1. Ag2CuTaTe4 (space group No. 111), neutral point defect V(Cu): r2SCAN change of the net moment by a vacancy 0.00 μB